First-principles data

Calculations on HfTe2 in Fd-3m with r2SCAN+rVV10 yield an atomic volume of 31 Å^3/atom. With r2SCAN+rVV10, we obtain for ScAlP in P21/c an atomic volume of 18 Å^3/atom. With HSE06, we obtain for Cs4CuGaTe4 in P-1 a calculated band gap of 1.7 eV. Calculations on TcCCl7 in P-1 with r2SCAN+rVV10 yield an E$_{form}$ of -0.7 eV/atom. Calculations on triclinic CrO$_6$SrTi in P$\bar{1}$ with r²SCAN yield a D$_{calc}$ of 4.01 g/cm^3, an E$_{compound}$ − E$_{competing}$ phases of 63 meV/atom and a cohesive energy (E$_{coh}$) of 5.75 eV/atom. With r2SCAN+U, we obtain for tetragonal F$_{14}$Na$_5$V$_3$ in P4/mnc (remark: the magnetic order is undecided) a maximum on-site magnetic moment of 1.52 μB, a spontaneous magnetization of 0.00 T and an E(lowest non-FM order) − E(FM) of -2 meV per magnetic atom. As measured, F14Na5V3 (chiolite type) has a saturation moment per atom of 0.0882 μB. Calculations on tetragonal GeS$_2$ in I$\bar{4}$ with HSE06 yield a calculated band gap of 3.9 eV. Experiment gives GeS2 (phase not stated) a band gap of 3.4 eV. With r2SCAN+U, we obtain for triclinic Fe$_3$Na$_4$O$_{12}$Os in P$\bar{1}$ a maximum on-site magnetic moment of 3.55 μB, a spontaneous magnetization of 0.71 T, an abs((N_↑ − N_↓)/(N_↑ + N_↓)) at E$_F$ of 25 % and an E(lowest non-FM order) − E(FM) of 41 meV per magnetic atom. Calculations on orthorhombic AuNbSnV$_5$ in Pmm2 with r²SCAN yield a D$_{calc}$ of 8.70 g/cm^3, an E$_{compound}$ − E$_{competing}$ phases of 41 meV/atom, a cohesive energy (E$_{coh}$) of 4.67 eV/atom and an electronic DOS g(E$_F$) of 0.65 per eV per atom. With r2SCAN+U, we obtain for orthorhombic Al$_2$O$_4$V in Cmcm a net spin moment of 0.0 μ_B/atom. Calculations on tetragonal HgK$_2$Te$_2$ in I$\bar{4}$2d with r2SCAN+rVV10 yield a net spin moment of 0.0 μ_B/atom. Calculations on Ti7Co5B6 in P6/mmm with r²SCAN yield an E$_{form}$ of -0.6 eV/atom. With r2SCAN+U, we obtain for tetragonal NiO$_4$Te in P$\bar{4}$2$_1$m an atomic volume of 11 Å^3/atom. Calculations on monoclinic Mg$_6$MnO$_9$V$_2$ in C2/m with r2SCAN+U yield an atomic volume of 10 Å^3/atom. Calculations on trigonal NiPd$_4$ in P$\bar{3}$m1 with r²SCAN yield a G of 63 GPa and a Young's modulus E of 168 GPa. With r²SCAN, we obtain for monoclinic Al$_2$IrO$_5$ in C2/c a net spin moment of 0.0 μ_B/atom. With r²SCAN, we obtain for the lithium aluminum diselenide(211) surface in I-42d a surface energy per unit area of 0.6 J m-2. With r²SCAN, we obtain for tetragonal Fe$_3$Ni in P4/mmm an atomic volume of 12 Å^3/atom. With r2SCAN+U, we obtain for triclinic Ni$_3$O$_5$V in P$\bar{1}$ an atomic volume of 10 Å^3/atom. With r²SCAN, we obtain for CaMn4Fe3O12 in Im-3 a D$_{calc}$ of 5.29 g/cm^3, an E$_{compound}$ − E$_{competing}$ phases of 92 meV/atom, a cohesive energy (E$_{coh}$) of 5.14 eV/atom and an electronic DOS g(E$_F$) of 0.27 per eV per atom. Calculations on monoclinic CuPt$_4$Sb$_3$ in C2 with r2SCAN+rVV10 yield a calculated band gap of 0.0 eV. Calculations on CoGa2Se3 in R-3m with r2SCAN+rVV10 yield an atomic volume of 23 Å^3/atom. Calculations on hexagonal O$_2$W in P6$_3$/mmc (no spin) with r²SCAN yield a D$_{calc}$ of 9.99 g/cm^3 and a cohesive energy (E$_{coh}$) of 6.61 eV/atom. Experimentally, O2W (P21/c) has a density of 10.8 g/cm³ and a cohesive energy of 6.71 eV per atom (heats of formation). With r2SCAN+rVV10, we obtain for Mo2SiO7 in C2 a calculated band gap of 0.1 eV.